crystal, symmetry, functional, result
Ba2YCu3O6F, Pmmm, r²SCAN+U, Bader partial charge averaged over Ba sites 1.57 e; Bader partial charge averaged over Y sites 2.24 e; Bader partial charge averaged over Cu sites 1.09 e; Bader partial charge averaged over O sites -1.31 e; Bader partial charge averaged over F sites -0.78 e
YPtAu, No. 107, r2SCAN, Bader partial charge averaged over Y sites 1.80 e; Bader partial charge averaged over Pt sites -1.06 e; Bader partial charge averaged over Au sites -0.74 e
FeCo, P21/m, r2SCAN, Bader partial charge averaged over Fe sites 0.19 e; Bader partial charge averaged over Co sites -0.19 e
Ca3RuO6, No. 14, r2SCAN, Bader partial charge averaged over Ca sites 1.59 e; Bader partial charge averaged over Ru sites 2.27 e; Bader partial charge averaged over O sites -1.17 e
LaYIr2Al, No. 44, r2SCAN, Bader partial charge averaged over La sites 1.37 e; Bader partial charge averaged over Y sites 1.71 e; Bader partial charge averaged over Ir sites -2.29 e; Bader partial charge averaged over Al sites 1.51 e
Cs3(B12Cl12)I, R-3m, r2SCAN, Bader partial charge averaged over Cs sites 0.90 e; Bader partial charge averaged over B sites 0.57 e; Bader partial charge averaged over I sites -0.83 e; Bader partial charge averaged over Cl sites -0.73 e
Hf2TiNi3PdAs4, No. 6, r2SCAN, Bader partial charge averaged over Hf sites 1.71 e; Bader partial charge averaged over Ti sites 1.40 e; Bader partial charge averaged over Ni sites -0.16 e; Bader partial charge averaged over Pd sites -0.49 e; Bader partial charge averaged over As sites -0.96 e
Zr5IrCu4, P4/mmm, r2SCAN, Bader partial charge averaged over Zr sites 1.37 e; Bader partial charge averaged over Ir sites -1.88 e; Bader partial charge averaged over Cu sites -1.24 e